Computed values

Cu3Co3Ni5 in Cm by HSE06 (remark: doubtful: it includes the strain energy of another functional's geometry) -> formation energy referenced to the C2/m phases of Ni5Cu6 and Ni5Co6 -7.224 meV atom⁻¹
CuCo5Ni5 in Cm by r2SCAN (remark: doubtful: it includes the strain energy of another functional's geometry) -> formation energy referenced to the C2/m phases of Ni5Cu6 and Ni5Co6 15.14 meV atom⁻¹